First-principles data

Q: What does r²SCAN+rVV10 give for a two-dimensional crystal of W2HfMoS4Se4 [Pm, monoclinic] (layer count 1)?
A: The near-Fermi-level density of states (DOS, window half-width ≈ 0.2 eV) is 0.382 states/eV per atom.

Q: What does optB88-vdW give for a Ta-on-Hf substitution (Ta_Hf) (site 1 of 2) in Hf3Si3P8 [Imm2, orthorhombic] (1 out of 6)?
A: The near-Fermi-level density of states (DOS, window half-width ≈ 0.4 eV) is 0.325 states/eV per atom.

Q: What does vdW-DF2 give for the (11-20) facet of indium gallium zinc oxide [R3m, rhombohedral] (8.3 Å thin film)?
A: The conduction band minimum below the vacuum level is 4.92 eV.

Task: estimate the rev-vdW-DF2 result for WTiTe4 [P-6m2, hexagonal].
Answer: unit cell dimension a 3.622 angstrom and c-axis length 13.82 angstrom